Pd2BiO4 (P-1) by v2-sregTM → mean density of states in a window of roughly ±0.4 eV centred on E_F 0.223 states/eV per atom
ScRh3B (Pm-3m), neutral B vacancy, 35-atom cell by r²SCAN → mean density of states in a window of roughly ±0.4 eV centred on E_F 0.623 states/eV per atom
Nb3Mo5CN7 (Pm, No. 6), C_N^0 (site 3 of 7), cell size N_atoms = 32 by r²SCAN → mean density of states in a window of roughly ±0.4 eV centred on E_F 0.283 states/eV per atom
Fe2Mn (P-3m1) by GGA-PBEsol (remark: doubtful) → mean density of states in a window of roughly ±0.4 eV centred on E_F 1.255 states/eV per atom, spin polarization near the Fermi level 38.44 %
Ca2IrO4 (Cmmm, No. 65), V_O^0 (4-fold site), cell size N_atoms = 28 by HSE03 → mean density of states in a window of roughly ±0.4 eV centred on E_F 0.308 states/eV per atom
Hf3C2Si (P6_3/mmc, No. 194), B_i^0, cell size N_atoms = 36 by HSE → mean density of states in a window of roughly ±0.4 eV centred on E_F 0.224 states/eV per atom
Fe3Sn2Ge (P6/mmm, No. 191) by revTPSS (remark: not the ground state) → mean density of states in a window of roughly ±0.4 eV centred on E_F 0.697 states/eV per atom, spin polarization near the Fermi level -18.30 %, largest on-site spin moment 2.196 Bohr magnetons
GeSbTe3, S_Te (next to 1 Ge and 2 Sb) in a sheet, 8.33% S substitution by HISS → mean density of states in a window of roughly ±0.4 eV centred on E_F 0.401 states/eV per atom
Mg4Hf4SbAs3 (Amm2) by r2SCAN+rVV10 → mean density of states in a window of roughly ±0.4 eV centred on E_F 0.397 states/eV per atom
Ir7Pt (Fm-3m, No. 225), O_i^0, cell size N_atoms = 32 by GGA-PBEsol → mean density of states in a window of roughly ±0.4 eV centred on E_F 1.032 states/eV per atom
HfAu6In (C2/m, No. 12) by GGA-PBEsol → mean density of states in a window of roughly ±0.4 eV centred on E_F 0.253 states/eV per atom
ZrMn4In (F-43m), Ti substituting for Zr, 1 in 4 by GGA-PBEsol → mean density of states in a window of roughly ±0.4 eV centred on E_F 1.272 states/eV per atom, spin polarization near the Fermi level 24.24 %, total spin magnetic moment of the cell 7.524 Bohr magnetons, largest on-site spin moment 0.948 Bohr magnetons
Hf3Sc3Au8 (Amm2, No. 38) by HSE → mean density of states in a window of roughly ±0.4 eV centred on E_F 0.543 states/eV per atom, ΔE_mix vs. I4/mmm Sc3Au4 and I4/mmm Hf3Au4 27.00 meV per atom
Mn4GeS8 (R-3m, No. 166) by r²SCAN → mean density of states in a window of roughly ±0.4 eV centred on E_F 0.324 states/eV per atom, spin polarization near the Fermi level 84.99 %, largest on-site spin moment 4.168 Bohr magnetons
Ta4C2SbAs (P-6m2, No. 187), Si_As, 1 out of 4 by r2SCAN+D3(BJ)-ATM+SOC → mean density of states in a window of roughly ±0.4 eV centred on E_F 0.344 states/eV per atom
TiIrO4 (Pmn2_1, No. 31) by r2SCAN+SOC → mean density of states in a window of roughly ±0.4 eV centred on E_F 0.293 states/eV per atom
Ti2CoPd (P4/mmm, No. 123), Nb_Ti, 1 out of 16 by GGA-PBEsol → mean density of states in a window of roughly ±0.4 eV centred on E_F 1.117 states/eV per atom, spin polarization near the Fermi level 3.88 %, total spin magnetic moment of the cell 2.385 Bohr magnetons, largest on-site spin moment 0.228 Bohr magnetons
CaLa2Te3 (P-3m1, No. 164) by GGA-PBEsol → mean density of states in a window of roughly ±0.4 eV centred on E_F 0.503 states/eV per atom
Ba3TaNbTiO9 (P3m1) by HSE → mean density of states in a window of roughly ±0.4 eV centred on E_F 0.193 states/eV per atom
Co5NiAl6 (P2/m, No. 10) by r²SCAN → mean density of states in a window of roughly ±0.4 eV centred on E_F 0.512 states/eV per atom
SrNi2Si2 (I4/mmm, No. 139), V_Sr^0, cell size N_atoms = 25 by LDA (VWN) → mean density of states in a window of roughly ±0.4 eV centred on E_F 0.595 states/eV per atom
WMo7N4 (Pmm2, No. 25) by r²SCAN → mean density of states in a window of roughly ±0.4 eV centred on E_F 0.580 states/eV per atom
ε-tantalum(III) nitride (P-62m, No. 189), Ag_Ta (3-fold site), 16.7% Ag substitution by MS-B86bl → mean density of states in a window of roughly ±0.4 eV centred on E_F 0.320 states/eV per atom
Ti2CoNiSi2 (Pmc2_1, No. 26), V_Ni^0, cell size N_atoms = 24 by GGA-PBEsol (remark: doubtful: the average over energy may be far from the value at the Fermi level itself, and can even change the other way) → mean density of states in a window of roughly ±0.4 eV centred on E_F 0.783 states/eV per atom